Computed values

r2SCAN meta-GGA gives ScGe [P-62m, no. 189] a ρ of 4.63 g/cc, an energy above the lowest-energy combination of other phases of 69 meV per atom, an atomization energy per atom of 4.78 eV/atom and an electronic DOS g(E_F) of 0.30 per eV per atom.
r2SCAN meta-GGA predicts that KSr₂CuO₃ [Pmma, no. 51] has a ρ of 4.41 g/cc, an energy above the lowest-energy combination of other phases of 28 meV per atom and an atomization energy per atom of 4.55 eV/atom.
r²SCAN+U+rVV10 predicts that Cu₅TaO₆ [C2/m, no. 12] has a ρ of 7.00 g/cc and an energy above the lowest-energy combination of other phases of 54 meV per atom.
r2SCAN meta-GGA gives Hf12Al4C9 [P-31m] a ρ of 10.81 g/cc, an energy above the lowest-energy combination of other phases of 89 meV per atom, an atomization energy per atom of 7.21 eV/atom and an electronic DOS g(E_F) of 0.23 per eV per atom.
DFT (PBEsol) predicts that AgNbF6 [P42/mcm] has a ρ of 4.45 g/cc and an energy above the lowest-energy combination of other phases of 11 meV per atom.
r2SCAN meta-GGA predicts that CaPt₆Hg₃B₂ [P6/mmm, no. 191] has a ρ of 14.76 g/cc, an energy above the lowest-energy combination of other phases of 4 meV per atom, an atomization energy per atom of 4.65 eV/atom and an electronic DOS g(E_F) of 0.17 per eV per atom.
r²SCAN+rVV10 gives NaTb₂Mg₂Nb₃B₁₂ [P-6m2, no. 187] a ρ of 5.75 g/cc, an energy above the lowest-energy combination of other phases of 45 meV per atom and an electronic DOS g(E_F) of 0.16 per eV per atom.
r²SCAN+rVV10 gives YTiSb [P4/nmm, no. 129] a ρ of 6.17 g/cc, an energy above the lowest-energy combination of other phases of 37 meV per atom, an atomization energy per atom of 4.92 eV/atom and an electronic DOS g(E_F) of 0.61 per eV per atom.
r²SCAN+U gives Ti₂WO₆ [P-31m, no. 162] a ρ of 6.49 g/cc and an energy above the lowest-energy combination of other phases of 56 meV per atom.
r2SCAN meta-GGA predicts that LiLu₃₂O₄₅N [P1, no. 1] (spin polarisation off) has a ρ of 9.41 g/cc and an atomization energy per atom of 7.13 eV/atom.
r2SCAN meta-GGA gives Ba2NiGe2 [C2/m] a ρ of 5.87 g/cc, an energy above the lowest-energy combination of other phases of 135 meV per atom, an atomization energy per atom of 3.78 eV/atom and an electronic DOS g(E_F) of 0.53 per eV per atom.
r²SCAN+rVV10 predicts that GeSi14C15 [Cm] has a ρ of 3.44 g/cc, an energy above the lowest-energy combination of other phases of 25 meV per atom and an atomization energy per atom of 6.52 eV/atom.
r2SCAN meta-GGA predicts that Co₆GeB₂ [Immm, no. 71] has a ρ of 8.59 g/cc, an energy above the lowest-energy combination of other phases of 64 meV per atom, an atomization energy per atom of 5.04 eV/atom and an electronic DOS g(E_F) of 0.69 per eV per atom.
r²SCAN+rVV10 gives Na₂Er₂Hg₃ [I4/mmm, no. 139] a ρ of 9.03 g/cc, an energy above the lowest-energy combination of other phases of 26 meV per atom and an electronic DOS g(E_F) of 0.56 per eV per atom.
r²SCAN+rVV10 gives Zr₅N₆F₂ [R-3m, no. 166] a ρ of 6.16 g/cc, an energy above the lowest-energy combination of other phases of 67 meV per atom and an atomization energy per atom of 6.93 eV/atom.
r²SCAN+rVV10 gives KGd₃O₂NBr₃ [Fmmm, no. 69] a ρ of 5.59 g/cc, an energy above the lowest-energy combination of other phases of 69 meV per atom and an atomization energy per atom of 5.49 eV/atom.
r2SCAN meta-GGA predicts that Li₂Cu₂Al [R-3m, no. 166] has a ρ of 4.32 g/cc, an energy above the lowest-energy combination of other phases of 23 meV per atom, an atomization energy per atom of 3.05 eV/atom and an electronic DOS g(E_F) of 0.32 per eV per atom.
r²SCAN+U predicts that CsCe₁₂O₂₄ [P2/m, no. 10] has a ρ of 6.43 g/cc, an energy above the lowest-energy combination of other phases of 25 meV per atom and an electronic DOS g(E_F) of 0.30 per eV per atom.
r2SCAN meta-GGA gives CaO [I4/m] a ρ of 3.08 g/cc, an energy above the lowest-energy combination of other phases of 107 meV per atom and an atomization energy per atom of 5.57 eV/atom. In experiments on CaO (Fm-3m), the density is 3.25 g/cm³ (298 K) and the cohesive energy is 1062.1 kJ/mol (atomization enthalpy from thermochemical formation enthalpies).
r2SCAN meta-GGA predicts that Ta₄Ni₂Pt₃ [Imm2, no. 44] has a ρ of 17.35 g/cc, an energy above the lowest-energy combination of other phases of 70 meV per atom, an atomization energy per atom of 6.96 eV/atom and an electronic DOS g(E_F) of 0.62 per eV per atom.
r2SCAN meta-GGA gives Ti₂GeN [P6₃/mmc, no. 194] a ρ of 5.94 g/cc, an energy above the lowest-energy combination of other phases of 24 meV per atom, an atomization energy per atom of 5.81 eV/atom and an electronic DOS g(E_F) of 0.50 per eV per atom.
r2SCAN meta-GGA gives VSb2 [I4/mcm] a ρ of 7.93 g/cc, an energy above the lowest-energy combination of other phases of 119 meV per atom, an atomization energy per atom of 3.30 eV/atom and an electronic DOS g(E_F) of 0.72 per eV per atom.
r2SCAN meta-GGA predicts that Ag₂BeSiO₄ [Pca2₁, no. 29] has a ρ of 5.92 g/cc, an energy above the lowest-energy combination of other phases of 26 meV per atom and an atomization energy per atom of 5.11 eV/atom.
r2SCAN meta-GGA predicts that Cu₂CdHfS₄ [I-4, no. 82] has a ρ of 5.39 g/cc, an energy above the lowest-energy combination of other phases of 72 meV per atom and an atomization energy per atom of 4.28 eV/atom.
r²SCAN+U predicts that GdCu₂O₄ [C2/c, no. 15] has a ρ of 7.41 g/cc and an energy above the lowest-energy combination of other phases of -42 meV per atom.
r²SCAN+rVV10 predicts that MgInAlSnSb4 [P222] has a ρ of 4.86 g/cc, an energy above the lowest-energy combination of other phases of 26 meV per atom and an atomization energy per atom of 3.03 eV/atom.
r2SCAN meta-GGA gives LiSrLaTeO₆ [Pc, no. 7] a ρ of 6.02 g/cc, an energy above the lowest-energy combination of other phases of -14 meV per atom and an atomization energy per atom of 5.21 eV/atom.
r2SCAN meta-GGA gives In₆W₂TeO₁₈ [P321, no. 150] a ρ of 7.35 g/cc, an energy above the lowest-energy combination of other phases of 4 meV per atom and an atomization energy per atom of 4.98 eV/atom.
r2SCAN meta-GGA predicts that HfNiH₃ [Pnma, no. 62] has a ρ of 10.44 g/cc, an energy above the lowest-energy combination of other phases of 75 meV per atom, an atomization energy per atom of 3.96 eV/atom and an electronic DOS g(E_F) of 0.29 per eV per atom.
r2SCAN meta-GGA gives Ti₄NbN₅ [P6₃/mmc, no. 194] a ρ of 6.06 g/cc, an energy above the lowest-energy combination of other phases of 2 meV per atom, an atomization energy per atom of 6.72 eV/atom and an electronic DOS g(E_F) of 0.36 per eV per atom.
r2SCAN meta-GGA predicts that Zr3N2Se2 [P63/mmc] has a ρ of 6.31 g/cc, an energy above the lowest-energy combination of other phases of 146 meV per atom, an atomization energy per atom of 6.18 eV/atom and an electronic DOS g(E_F) of 0.11 per eV per atom.
r²SCAN+rVV10 gives Ba₃₉TcBi₁₆O₁₆ [Fmm2, no. 42] a ρ of 6.21 g/cc, an energy above the lowest-energy combination of other phases of 91 meV per atom, an atomization energy per atom of 4.36 eV/atom and an electronic DOS g(E_F) of 0.00 per eV per atom.